Calculated properties

Sr2LaTaO6 in C2/m, monoclinic by r2SCAN meta-GGA → theoretical density 6.464 g cm⁻³, mean nearest-neighbour (NN) spacing 2.140 angstrom, cell length a 10.20 angstrom, unit cell dimension b 5.972 angstrom, unit-cell parameter c 6.017 angstrom, lattice angle β of the conventional cell 124.0 degrees
Ag5Sn in P-62m, +2% biaxial strain in the (0001) plane, other dimensions held by HSE06 hybrid DFT → calculated energy band gap 0.00 eV
CaZr2TeO8 in Cmmm, orthorhombic, +1.5% biaxial strain parallel to (001) by HSE06+BSE → electron–hole binding energy of the lowest direct excitonic state 0.756 eV, refractive index at λ = 589 nm from the Bethe–Salpeter equation 2.061
ordered Cd0.2Hg0.4Zn0.4Se in R3m, rhombohedral, using the CdHg2Zn2S5 cell parameters by B1WC → calculated direct band gap 0.867 eV